| crystal | symmetry | theory | Hill-averaged shear modulus G_H [GPa] | E_VRH [GPa] | second-order elastic constant C11 [GPa] | second-order elastic constant C12 [GPa] | second-order elastic constant C13 [GPa] | second-order elastic constant C33 [GPa] |
|---|---|---|---|---|---|---|---|---|
| trigonal MgCd3Se2Te2 | P3m1 | PET-MAD-S 1.6+D3(BJ) (machine-learned potential) | 11.58 | 31.87 | 60.44 | 35.80 | 30.68 | 70.05 |
| hexagonal Zr3PtNiMnAl3 | P-6 | MACE-MPA-0 (machine-learned potential) | 49.84 | 132.7 | 190.6 | 82.75 | 119.7 | 153.2 |